| formula | symmetry | functional | highest zone-centre vibration of the computed cell [cm⁻¹] |
|---|---|---|---|
| KNa3S4O10 | Pm | PBEsol | 1206 |